Task: estimate the transition-state theory on r2SCAN+rVV10 result for the reaction Al-O + H2 → Al-H + H-O of one molecule with one Al-O bond in non-crystalline Al2SiO5 (for one 1.87 Å bond chosen as representative, with 5 O around the Al under attack and 4 Al around the leaving O, at 84°, 123° and 138° to the bond) (remark: not checked against measurements; a learned potential made the glass; no tunnelling or back reaction).
Answer: log10(A/s⁻¹) at 25 °C (ZPE term included in A) 11.6, log10(A/s⁻¹) at 400 °C (ZPE term included in A) 12.0 and log10(A/s⁻¹) at 900 °C (ZPE term included in A) 12.0

Q: What does transition-state theory on r2SCAN+rVV10 give for the reaction Mg-O + NH3 → Mg-NH2 + H-O of one molecule with one Mg-O bond in non-crystalline CaMgSi2O6 (at one 2.01 Å bond picked for a low transition state, with the attacked Mg bonded to 4 O, and the leaving O to 1 Si, 2 Mg and 1 Ca at angles of 87°, 113° and 126° to the bond) (remark: not checked against measurements; a learned potential made the glass; other bonds change too; rough, as the saddle's unstable mode wasn't resolved; no tunnelling or back reaction)?
A: The log10(A/s⁻¹) at 25 °C (ZPE term included in A) is 13.7, the log10(A/s⁻¹) at 400 °C (ZPE term included in A) is 13.1 and the log10(A/s⁻¹) at 900 °C (ZPE term included in A) is 12.9.